| compound | system | method | solution energy of Sb on the Ge site [eV] | enthalpy of solution of Sb substituting for Ge at the solubility limit [eV] | volume change per Sb atom substituting for Ge [Å³] |
|---|---|---|---|---|---|
| MnP-type PdGe | dilute Sb solute | DFT-r2SCAN | 0.27 | 0.42 | 8.1 |